Simulation summary

Within BLYP, TaCo₄Al₃ (space group I4/mmm, No. 139) is found to have a mean density of states in a window of roughly ±0.2 eV centred on E_F of 0.438 states/eV per atom, a degree of spin polarisation around E_F of 32.40 % and a largest single-site spin moment (m_max) of 0.485 μ_B.
LaPtGa₂ (space group Cmcm, No. 63) was studied in mTASK, where its mean density of states in a window of roughly ±0.2 eV centred on E_F equals 0.491 states/eV per atom.
Within DFT-LDA, the (10-10) AuBi₂Sb surface (space group R-3m, No. 166) (6.2 Å slab) is found to have a mean density of states in a window of roughly ±0.2 eV centred on E_F of 0.368 states/eV per atom.
The (010) surface of MgAg5Ga6 (space group C2/m) (8.8 Å film) was studied in r2SCAN+D3(BJ)-ATM (remark: doubtful), where its mean density of states in a window of roughly ±0.2 eV centred on E_F equals 0.322 states/eV per atom.
Within TASK, the (110) surface of Cs2NbBr2I4 (space group C2/m) (20.4 Å film) is found to have a mean density of states in a window of roughly ±0.2 eV centred on E_F of 0.719 states/eV per atom.
Within HSE06 hybrid DFT, the (11-20) surface of Ti4RuAlN2 (space group P-6m2) (4.4 Å film) is found to have a mean density of states in a window of roughly ±0.2 eV centred on E_F of 0.488 states/eV per atom.
Within DFT (PBEsol), BaPt₄Si₄ (space group I4/m, No. 87) is found to have a mean density of states in a window of roughly ±0.2 eV centred on E_F of 0.286 states/eV per atom.
Within DFT (PBEsol), the (100) Ti₈Si surface (space group I4/mmm, No. 139) (8.6 Å slab) is found to have a mean density of states in a window of roughly ±0.2 eV centred on E_F of 1.323 states/eV per atom.